Computed values

r²SCAN run on Co3InB (cobalt indium boride) (space group Pm-3m) finished: ΔEf = 0.03 eV per atom
r²SCAN run on UZr4N5 (uranium zirconium nitride) (space group I4/m) finished: ΔEf = -1.86 eV per atom
r²SCAN run on Li4Nd3Ge4 (lithium neodymium germanide) (space group Immm) finished: ΔEf = -0.75 eV per atom
r²SCAN+rVV10 run on K3YU2S6 (potassium yttrium uranium sulfide) (space group C2/m) finished: ΔEf = -1.91 eV per atom